When the pre-reaction complex of the gas-phase insertion CuCl + SiH2 → Cu(SiH2Cl) (spin multiplicity 1) is calculated with PBE0-D3(BJ)//ωB97X-D3(BJ) (remark: not checked against measurements), the enthalpy relative to the separated reactants at 298 K is -197.7 kJ mol⁻¹.

When the reaction [C4H9S]* + Hf(NMe2)4 → NMe2* + [C4H9S]Hf(NMe2)3 (Hf(NMe2)4 = tetrakis(dimethylamido)hafnium) at a full inhibitor layer of butanethiol (bound by BuSH + OH* → C4H9S* + H2O; 3.3 per nm²), less one molecule per cell, on a-HfO2 with a surface OH coverage of 6.7 per nm² (10 Pa gas pressure, 1.19 nm² cell) is calculated with transition-state theory on HSE06-D3(BJ)//r2SCAN+rVV10 (remark: not checked against measurements; from a constrained structure, not a true saddle; one patch of a glass that a learned potential made; the products lie above the transition state; the top may be a constrained point on the way into the layer; with estimated vibrations), the log10(k/s⁻¹) from the adsorbed state at 250 °C is 9.9.

We ran HSE06 on r2SCAN geometries on an O atom (bonded to 1 In, 1 Ga and 1 Zn; 3.37 Å from the defect) at an O vacancy holding one H (charge -1; as H on metal; the missing O was bonded to 1 Ga and 2 Zn; nearest metals Ga at 1.6 Å, Zn at 2.4 Å, Zn at 2.8 Å, Zn at 3.3 Å and Ga at 3.3 Å) in amorphous InGaZnO4 of low density (5.53 g/cm³) (remark: such values missed their lab check; a learned potential made the glass; metals trap two of the electrons, and in HSE06 such forms are almost never as stable as charge +1) and found that its C_Q(¹⁷O) is 5.68 MHz.

We ran B2GP-PLYP-D3(BJ)//ωB97X-D3(BJ) on the gas-phase ion-pair formation e⁻ + Sn(OH)(dmap) → Sn(OH)⁻ + dmap⁺ (rearranged) + e⁻ (dmap: 1-dimethylamino-2-propoxo) (remark: not checked against measurements) and found that its thermochemical threshold at 0 K is 8.23 eV.

We ran r2SCAN on HSE06 geometries on interstitial N in w-aluminum nitride (charge -2, spin 1/2, about Cs symmetry, nucleus: N with 4 Al at 1.75 to 1.97 Å, with the most spin) (remark: this charge is never the stable one) and found that its ¹⁴N nuclear quadrupole coupling constant is 2.19 MHz and its atomic spin population (Voronoi partitioning) is 0.424 electrons.

We ran ωB97M-V without VV10//ωB97X-D3(BJ) on gaseous MoOF (name: fluorooxomolybdenum) and found that its dipole moment is 1.44 D.

When the band of the C-H stretch of CH2 bonded to C and N (the lower in wavenumber of 2 such; one mode per cell) at the reacting site before the step O-H* + O-Hf(NEtMe)3* → (O)2Hf(NEtMe)2* + HNEtMe (earlier: Hf(NEtMe)4 binds at O-H and loses NEtMe as HNEtMe) on OH-terminated amorphous SiO2 (4.1 OH nm⁻²) (cell area 1.5 nm²) is calculated with rev-vdW-DF2 (remark: such values missed their lab check in r2SCAN+rVV10; one small patch, and a learned potential made the glass), the ω_harm is 2854 cm⁻¹.

When the etch step Cl2(g) → 2 Cl (together on the site's own Si), with the surface's Ge-Si (the named bond) and Si-Cl parted (the first reaction of Cl2 near the Si-Ge back bond of (*Ge)(*Si)SiCl2; once the site has reacted with 1 Cl2) on Si0.5Ge0.5(100)-(2×1) slab with every dimer atom bonded to a single Cl (1.22 nm² surface cell) is calculated with RPBE//r2SCAN+rVV10 (remark: r2SCAN+rVV10 missed its lab check on barriers; a higher saddle may lie on the way; another bond may react more easily; includes the strain of a crowded layer; one random arrangement of the alloy), the forward activation barrier starting from the adsorbed reactant is 1.24 eV, the ΔETS (relative to the separated reactants) is 1.38 eV, the activation barrier in the reverse direction is 2.02 eV and the overall barrier (largest rise from any state to a later one) is 1.38 eV.

We ran optB88-vdW//rev-vdW-DF2 on the CHCCHCHCHC/Ir(111) adsorption system (remark: the same calculation in rev-vdW-DF2 missed its lab check) and found that its formation energy referenced to gas-phase CH4 and H2 is 5.51 eV.

When CH3C(CH3)NCCH2 adsorbed on the Ni/Si-terminated NiSi(111) surface is calculated with optB88-vdW//rev-vdW-DF2 (remark: the same calculation in rev-vdW-DF2 missed its lab check), the ΔE_form with CH4, NH3 and H2 gases as the energy reference is 4.12 eV.

We ran r2SCAN + spin-orbit coupling on O6RbTe2 (Fd-3m, no. 227) (DFT-r2SCAN optimised crystal structure) (remark: its Fermi surface is small, so slight doping could change this greatly) and found that its average Fermi velocity is 5.95 ×10⁵ m/s.

We ran DFT-LDA on antipolar orthorhombic (Pbca) Hf0.5Zr0.5O2 with Mo on 12.5% of the cation sites and compensating vacancies on 6.25% of the cation sites (stress-free, one quasi-random Zr14Hf12Mo4O64 cell) (remark: not checked against measurements) and found that its E − E_Pca2_1 is -11.9 meV per formula unit.